First-principles data

free-standing (101) slab of tetragonal (P42/nmc) Hf$_{0.5}$Zr$_{0.5}$O$_2$ with 6 cation layers, Miller indices for a 3.6 × 3.6 × 5.2 Å cell, alternate Hf and Zr planes, bare, 1 Zn_Hf and 1 V_O per 45 Å² of cell area, dopants placed mid-slab by one-shot HSE06 on r²SCAN+rVV10 orbitals and geometries (remark: not checked against measurements; the doped film is only metastable; includes a rearrangement of a face) → dissolution energy of wurtzite ZnO in the host, releasing monoclinic HfO$_2$ 1.291 eV per Zn
a free-standing (110) film of 6 cation layers cut from rutile (P42/mnm) TiO2, 2×1 cell, bare, doped with 1 Zn for Ti and 1 O vacancy per 38 Å² cell, dopants in the outermost cation layer by LDA on r²SCAN+rVV10 geometries (remark: not checked against measurements) → solution energy (taking up wurtzite ZnO and giving off rutile TiO2) 1.194 eV per Zn, doping-induced change in the vacuum level difference (dopant-side surface minus opposite surface) -0.34 eV
a free-standing (001) film of 6 cation layers cut from monoclinic (P21/c) ZrO2, 2×1 cell, bare, doped with 1 Zn for Zr and 1 O vacancy per 54 Å² cell, dopants in the outermost cation layer by one-shot HSE06 on r²SCAN+rVV10 orbitals and geometries (remark: not checked against measurements) → dissolution energy of wurtzite ZnO in the host, releasing monoclinic ZrO$_2$ -0.096 eV per Zn